Computed values

## one-layer MoS2 with 8.6 S atoms per nm² replaced by Cl, recoil ejection of MoCl from the surface, kick away from the surface along its normal, on MoCl as a whole incl. bridging ligands, 3 Mo-S, 2 Mo-Cl and 2 Cl-Mo anchoring bonds, Mo 1.97 Å below the topmost atom, 1.40 nm² cell, 0 K
r2SCAN molecular dynamics results
remark: not checked against measurements
estimated kinetic energy of outward center-of-mass motion of escaped MoCl2 for a recoil of 12.84 eV: 0.83 eV